2H-gallium monosulfide, input structure in space group P63/mmc by rev-vdW-DF2 -> formation energy -0.74 eV/atom [expt.: formation enthalpy -46.4 kcal/mol, or -1.01 eV/atom (298 K, combustion calorimetry)]
ZnIr2Ba2 (space group R-3m, #166) by DFT (LDA) (remark: doubtful: it includes the strain energy of another functional's geometry) -> formation energy -0.01 eV/atom
HfNbSnS6 (space group R3) by vdW-DF2 -> formation energy -1.20 eV/atom
BiZnTe (space group Pmn21, #31) by r2SCAN+rVV10 -> formation energy -0.05 eV/atom
KCsAl2Si2 (space group P4mm) by SevenNet-0 (machine-learned potential) (remark: doubtful: it relaxed to a cell whose proportions differ from the given one's by over 8%) -> formation energy -0.17 eV/atom
NaGeP (space group P63mc, #186) by AM05 -> formation energy -0.27 eV/atom
CdIn2SiAs3P (space group Cm) by hybrid DFT (HSE06) -> formation energy -0.28 eV/atom
NiAuMg2 (space group P4/mmm, #123) by rMS-RPBEl -> formation energy -0.35 eV/atom